orthorhombic Sn$_{4}$CuMnSc$_{2}$ [#38]; SevenNet-l3i5 (machine-learned potential); bulk modulus 61 GPa
tetragonal GaZn$_{3}$Pd$_{4}$Ba$_{2}$ [#115]; r2SCAN meta-GGA; calculated band gap 0.00 eV